Formula; Symmetry; Case; Method; Result
Hg2AgBSe4; I-4, no. 82; -; DFT-r2SCAN; net magnetic moment μ 0.0 Bohr magnetons per atom
BiSn2Ca5; I4/mcm, no. 140; -; r2SCAN+rVV10; net magnetic moment μ 0.0 Bohr magnetons per atom
ZnZr2N; Cmcm, no. 63; (130) facet; DFT-r2SCAN; specific surface energy 1.8 J/m^2
MnGe2O6; P42/mnm, no. 136; ion: Cu, by: interstitial, directions: 1; a search for hops corrected in HSE06 (with a learned potential, which alone relaxed some or all structures); HSE06 diffusion barrier for interstitial copper along the most favourable path 0.406 eV